## Mo₂ZnO₄ [P1, No. 1]
r2SCAN+U shifted to the HSE06 gap results
long-wavelength refractive index: 2.27
high-frequency dielectric constant ε∞: 5.17
real part of the complex refractive index at 589 nm: 2.37
double refraction at long wavelengths: 0.021
birefringence Δn at 589 nm: 0.030
direct absorption edge (α = 1 μm⁻¹): 3.11 eV

## LaSiTe₃ [P2₁/c, No. 14]
r2SCAN+rVV10 results
theoretical bandgap: 1.66 eV

## Sn₃AlPt₂Ca₂ [Cm, No. 8]
DFT (r2SCAN) results
bulk modulus B: 71 GPa

## Pd₂CuAgF₈ [C2/m, No. 12]
r2SCAN+U results
minimum copper–fluorine bond distance d_min: 1.90 Å
minimum palladium–fluorine bond distance d_min: 1.96 Å
minimum silver–fluorine bond distance d_min: 2.21 Å